Simulation summary

[r2SCAN-D4/SMD//B3LYP-D4] the aqueous cleavage of the Ge-Ge bond of Ge(OH)3-GeH3 (a cluster model of germanium) by water (helped by H3PO4), 3 further explicit waters, etchant at 1 mol/L, associative path (remark: this method missed its lab check): ΔG of the reactant complex vs. separated reactants (25 °C) = 15.5 kJ mol⁻¹, G(first intermediate, adduct) − G(separated reactants) at 25 °C = 43.9 kJ mol⁻¹, Gibbs free energy ΔG at 25 °C of the second transition state, in which the Ge–O bond forms and hydrogen is transferred, referenced to infinitely separated reactants = 87.7 kJ mol⁻¹, relative Gibbs energy of the adduct INT2 (25 °C, separated reactants as zero) = 85.7 kJ mol⁻¹, Gibbs free energy of TS3 (Ge-O bond cleavage) relative to the separated reactants at 25 °C = 109.5 kJ mol⁻¹, Int3 adduct free energy vs. free reactants (25 °C) = 51.3 kJ mol⁻¹